formula  symmetry  system  theory  strain averaged over the two transverse directions [%]
CdSnS3  R3m  +1.5% uniaxial strain along [1-100]  PBE+D3(BJ)  -0.549